First-principles data

Ga vacancy near the Al2O3/As-terminated In0.5Ga0.5As(001) interface, interface 1 (Al2O3 on the upper As-terminated (001) face of In0.5Ga0.5As), 5.4 Å into In0.5Ga0.5As, bonded to 4 As by TASK (remark: one site in one model; a metastable level in HSE06; the same calculation in HSE06 missed its lab check) => defect transition level (-2/-3) above EV of In0.5Ga0.5As 0.45 eV